First-principles data

r²SCAN, with faces that a learned potential relaxed and DFT didn't run on tetragonal Fe4NiSb4 (space group I4/m, No. 87) finished: formation energy of a 5 nm nanoparticle from MLIP-relaxed slabs (no DFT relaxation) = 0.200 eV atom⁻¹